DFT results

## perovskite TaCeN3 in Pnma
DFT (r2SCAN) results
net magnetic moment: 0.0 μB per atom

## AlFe3Li4O8 in R-3m
r2SCAN+U results
net magnetic moment: 0.0 μB per atom

## OsCuCa3O6 in R-3c
DFT (r2SCAN) results
net magnetic moment: 0.0 μB per atom

## AgSbCl6 in R-3
DFT (r2SCAN) results
net magnetic moment: 0.0 μB per atom

## MnRb4F6 in P4/mmm
r2SCAN+U results
net magnetic moment: 0.0 μB per atom

## TaInS2 in P3m1
r2SCAN+rVV10 results
net magnetic moment: 0.0 μB per atom

## ReW2BC in Cmcm
DFT (r2SCAN) results
net magnetic moment: 0.0 μB per atom

## Cu2ReZr2Sc in P-3m1
DFT (r2SCAN) results
net magnetic moment: 0.0 μB per atom

## Cr2Mn2MgSe6 in R-3
DFT (r2SCAN) results
net magnetic moment: 0.0 μB per atom

## TiMgTeO6 in P4_2nm
DFT (r2SCAN) results
net magnetic moment: 0.0 μB per atom

## Rh5GdLi3B in P2/m
DFT (r2SCAN) results
net magnetic moment: 0.6 μB per atom

## AuPt2CaGe in P4/nmm
DFT (PBE) results
net magnetic moment: 0.0 μB per atom

## Cr2CaO4 in Fd-3m
DFT (PBE) results
net magnetic moment: 0.0 μB per atom

## Fe3NiLi4O8 in C2/m
DFT (r2SCAN) results
net magnetic moment: 0.0 μB per atom

## Co2Mn2Mg3H12 in Pm
DFT (r2SCAN) results
remark: the magnetic order is undecided
net magnetic moment: 0.5 μB per atom

## PdV7 in Pm-3
DFT (PBE) results
net magnetic moment: 0.0 μB per atom

## As4S in C2/c
DFT (r2SCAN) results
net magnetic moment: 0.0 μB per atom

## MnBa2SbO6 in I4/mmm
DFT (r2SCAN) results
net magnetic moment: 0.4 μB per atom

## AlHg3I4 in P-1
r2SCAN+D4 results
net magnetic moment: 0.0 μB per atom

## CuOHF in P2_1/c
r2SCAN+rVV10 results
net magnetic moment: 0.0 μB per atom

## TiHfGe in I4/mmm
DFT (r2SCAN) results
net magnetic moment: 0.0 μB per atom

## CrNaCl3 in Cc
r2SCAN+rVV10 results
net magnetic moment: 0.8 μB per atom

## BaBi2F8 in P1
DFT (PBE) results
net magnetic moment: 0.0 μB per atom

## Rh2Ni6Mo in Immm
DFT (PBE) results
net magnetic moment: 0.0 μB per atom

## SnPbCs2 in C2
DFT (r2SCAN) results
net magnetic moment: 0.0 μB per atom

## Al8Cr in P6_3/mcm
DFT (r2SCAN) results
net magnetic moment: 0.0 μB per atom

## VRuMgO6 in P-42_1m
DFT (r2SCAN) results
net magnetic moment: 0.0 μB per atom

## Ag3CsS2 in P-3m1
r2SCAN+rVV10 results
net magnetic moment: 0.0 μB per atom

## Zr2Br3Cl3 in P-62m
r2SCAN+rVV10 results
net magnetic moment: 0.0 μB per atom

## Li3SbO4 in C2/c
DFT (r2SCAN) results
net magnetic moment: 0.0 μB per atom

## Pb2Cl3F in C2
hybrid DFT (HSE06) results
net magnetic moment: 0.0 μB per atom

## IrRuTaSi in Cmc2_1
DFT (r2SCAN) results
net magnetic moment: 0.0 μB per atom